Calculated properties

When Cs2ReI5Br (I4mm, no. 107) is calculated with r2SCAN+rVV10 shifted to the HSE06 gap, the ordinary refractive index at 589 nm is 2.48 and the RI at 589 nm (along c) is 2.37.
We ran r2SCAN+rVV10 shifted to the HSE06 gap on C12H10CdN2O8 (P2/c, no. 13) and found that its b-axis refractive index at 589 nm is 1.70, its n(589 nm) at 33° from the a axis is 1.92 and its refractive index (589 nm, 29° from c) is 2.05.
We ran r2SCAN+rVV10 shifted to the HSE06 gap on NaTaOCl4 (C2, no. 5) and found that its b-axis refractive index at 589 nm is 1.99, its RI at 589 nm (almost normal to the bc plane) is 2.00 and its refractive index (589 nm, 6° from c) is 2.06.
We ran r2SCAN shifted to the HSE06 gap on SrGeP2 (I-42d) and found that its ordinary refractive index at 589 nm is 3.51 and its RI at 589 nm (along c) is 3.25.